Computed values

Crystal  Symmetry  System  Functional  Volume [Å³/atom]
In2N7Sc5  Immm, no. 71  -1.6% [100] uniaxial strain  PET-OMAD-S (machine-learned potential)  11.4
Ni3O4 spinel  -  -  DFT (LDA)  8.9
W2MoSi6  C222  at 12 GPa  MACE-MPA-0 (machine-learned potential)  12.9
FeCoPt  C2/m  +3% biaxial strain in the (100) plane  DFT-PBEsol  13.0
As2Ga4NP  I-4, no. 82  ε_biax = +2% in the (001) plane  PET-OMAD-S (machine-learned potential)  18.9
La3Ni4Si4  Immm, no. 71  -  DFT-PBEsol  17.9
Bi2SeTe2  R3m, no. 160  -  GFN1-xTB (tight binding)  28.8
AgBiI6K2  Fm-3m, no. 225  -  DFT-PBEsol  41.9